Computed values

NbW2Mo8 [C2/m], (110) surface by r2SCAN meta-GGA → electron work function 3.91 eV
Mg$_{3}$CuGa$_{3}$ [C2/m], (001) face by r2SCAN meta-GGA → electron work function 4.04 eV
Sc$_{2}$NiGa$_{8}$ [P4/mmm], (113) face, NSP calculation by r2SCAN meta-GGA → electron work function 4.40 eV
MgNi5B2 [Immm], (121) surface, no spin by r2SCAN meta-GGA → electron work function 4.83 eV
MgTi$_{2}$O$_{4}$ [Cmcm], (001) face by r²SCAN+rVV10 → electron work function 2.91 eV
RbPb$_{2}$Sn$_{2}$ [I4/mmm], (001) face by r²SCAN+rVV10 → electron work function 2.97 eV
Ho$_{2}$FeAl$_{3}$ [R$\bar{3}$m], (11$\bar{2}$3) face by r²SCAN+rVV10 → electron work function 3.72 eV
Pd$_{3}$Pt$_{2}$ [I4/mmm], (103) face by DFT (PBEsol) → electron work function 5.31 eV